Calculated properties

At the HSEsol level, the lithium silicide Li6Si (R-3m, No. 166) shows a density of states within about 0.2 eV of the Fermi level of 0.199 states/eV per atom.